According to DFT-HSE06, orthorhombic Cs6Cl5Br in Cmmm has a computed smallest direct gap of 6.176 eV.

At the DFT-r2SCAN level, monoclinic AlNbO4 in P2_1/c shows a computed smallest direct gap of 2.567 eV.

At the GLLB-SC level, Cs2ZrF6 in P-3m1 shows a computed smallest direct gap of 11.28 eV.

According to DFT-r2SCAN, cubic Hf4CoIr3Sb4 in P-43m has a computed smallest direct gap of 1.335 eV.

According to B3LYP, MgInSe2I in P2/m has a computed smallest direct gap of 1.935 eV.

At the DFT-PBEsol level, monoclinic ordered Ge0.5Si2.5N4 in Pm ((001)-plane biaxial strain: -2%) shows a computed smallest direct gap of 4.226 eV.

According to PW91, tetragonal ZrGeO4 in I-4m2 has a computed smallest direct gap of 3.387 eV.

According to DFT-PBE, rhombohedral AgBS2 in R3m has a computed smallest direct gap of 0.572 eV.

At the GW (G0W0@PBE) level, trigonal HfSSe in P3m1 ((0001)-plane biaxial strain: +1%) shows a computed smallest direct gap of 2.469 eV.

According to GW (G0W0@PBEsol), InAlPAs in Pmm2 has a computed smallest direct gap of 1.476 eV.

According to HSE06@PBE, monoclinic BaSrBi4O12 in P2/m has a computed smallest direct gap of 2.565 eV.

According to HSEsol, tetragonal ordered Sn0.5Si0.5O2 in I-4 has a computed smallest direct gap of 5.105 eV.